Calculated properties

compound  space group  theory  result
NaWO3  Pnma  DFT (r2SCAN)  bulk modulus 144 GPa
(201) RuSO4 surface  Cmcm  DFT (r2SCAN)  work function 5.6 eV
Zn4PtO6  Immm  hybrid DFT (HSE06)  theoretical least direct gap 2.77 eV; theoretical band gap with spin-orbit coupling 2.69 eV; density 7.71 g/cm³; energy above competing phases 100 meV/atom
(001) CsLiAl4Sb2Te4 surface  P1  r2SCAN+rVV10  semilocal electron affinity 0.28 eV; semilocal ionisation energy 1.81 eV
Y2NiRu  Fm-3m  DFT (r2SCAN)  density 7.20 g/cm³; energy above competing phases 13 meV/atom; cohesive energy 5.14 eV/atom; states at Fermi level 0.35 per eV per atom
Zn5Ge4Ta2O18  R-3  r2SCANh  energy of formation -2.0 eV per atom
In6IrO12  R-3  r2SCAN+rVV10  bulk modulus 175 GPa
LiBeVO4  I-4  DFT (r2SCAN)  density 2.82 g/cm³; energy above competing phases 13 meV/atom; cohesive energy 5.70 eV/atom
NaAg3Ru2(SO4)6  C2/m  DFT (r2SCAN)  largest atomic moment 1.07 μB; magnetisation 0.00 T; lead of parallel spins over the best other order -15.4 meV per magnetic atom
(30-1) Ag2Ga2Te3S surface  C2  r2SCAN+rVV10  surface energy 0.5 J/m²
CuZn2AlSi2O8  R3  hybrid DFT (HSE06)  energy of formation -2.3 eV per atom
Zr2Si2AsS  P4/nmm  DFT (r2SCAN)  mean surface energy of the equilibrium shape 0.84 J/m²; share of the equilibrium shape on its main form of face 59 %; flatness of the equilibrium shape 2.99; elongation of the equilibrium shape 1; sphericity of the equilibrium shape 0.75; formation energy of a 5 nm particle -0.950 eV per atom